## LaCrSi2 (Cmcm)
DFT-LDA results
remark: not the ground state
theoretical electronic band gap: 0.0 eV

## stannite-type Cu2HgSnTe4, (001)-plane biaxial strain: +2.25%
r2SCAN0 results
theoretical electronic band gap: 1.1 eV

## BaAl2Te4 (I422)
r2SCAN meta-GGA results
theoretical electronic band gap: 2.0 eV

## Ge3P2As (C2/m)
HSE06 hybrid DFT results
theoretical electronic band gap: 0.0 eV

## PbZrP2O8 (P-3m1), using the BaZrP2O8 cell parameters
r2SCANh+SOC results
theoretical electronic band gap: 4.4 eV

## GeCu (P63/mmc)
MS2 results
theoretical electronic band gap: 0.0 eV

## MnNiSi4 (P4/mmm)
HSE06 hybrid DFT results
theoretical electronic band gap: 0.0 eV

## Zr4STe7 (P3m1)
BEEF-vdW results
remark: doubtful: so small a gap may close between the k-points
theoretical electronic band gap: 0.0 eV

## NaScPb2O6 (R3)
DFT (PBEsol) results
theoretical electronic band gap: 1.0 eV

## MgAgSe2O6 (C2/m), +2.4% uniaxial strain along [100], other dimensions held
DFT (PBEsol) results
theoretical electronic band gap: 0.0 eV

## InGa2N3 (I-4m2), +3% uniaxial strain along [001]
GLLB-SC results
theoretical electronic band gap: 1.4 eV

## discandium carbide (R-3m)
MS0 results
remark: doubtful: the gap is so narrow that the bands may be crossed or inverted
theoretical electronic band gap: 0.1 eV

## MoNi (Pmma), shear strain of +2.25% between the [001] and [100] directions
DFT-LDA results
theoretical electronic band gap: 0.0 eV

## Mo4C3 (Cmmm)
HSE06 hybrid DFT results
theoretical electronic band gap: 0.0 eV

## La2Pd2GeAs (P-6m2), at a pressure of 2 GPa
rev-vdW-DF2 results
theoretical electronic band gap: 0.0 eV

## Ir2In3 (P-3m1)
HSE06 hybrid DFT results
theoretical electronic band gap: 0.0 eV